We ran r²SCAN-D4/SMD//B3LYP-D4 on the aqueous cleavage of the Si-N bond of Si(CH3)3-NHSiH3 (a cluster model of SiCN) by acid hydrolysis with H3O⁺ (3 further explicit waters, etchant at 1 mol/L, associative path) (remark: this method missed its lab check) and found that its Gibbs energy of the reactant complex relative to the separated reactants (25 °C) is 8.0 kJ/mol, its Gibbs energy of the first transition state relative to the separated reactants (Si-O forms, 25 °C) is 40.4 kJ/mol, its Gibbs energy of the intermediate relative to the separated reactants (adduct, 25 °C) is 34.0 kJ/mol and its Gibbs energy of the product complex relative to the separated reactants (25 °C) is -31.5 kJ/mol. When the aqueous cleavage of the Si-Si bond of SiH2-SiH2 in the ring SiH2(SiH2)3 (a cluster model of amorphous silicon) by F⁻ (microsolvated by 3 extra waters, 1 mol/L etchant, associative route) is calculated with r²SCAN-D4/SMD//B3LYP-D4 (remark: this method missed its lab check), the Gibbs energy of the reactant complex relative to the separated reactants (25 °C) is 23.9 kJ/mol, the Gibbs energy of the first transition state relative to the separated reactants (Si-F forms, 25 °C) is 48.0 kJ/mol, the Gibbs energy of the first intermediate relative to the separated reactants (adduct, 25 °C) is 36.0 kJ/mol, the Gibbs energy of the second transition state relative to the separated reactants (Si-Si breaks, 25 °C) is 40.9 kJ/mol, the Gibbs energy of the second intermediate relative to the separated reactants (with the bond broken and a new group on the center, 25 °C) is 33.3 kJ/mol and the Gibbs energy of the third intermediate relative to the separated reactants (with the bond broken and a new group on the center, 25 °C) is 34.8 kJ/mol.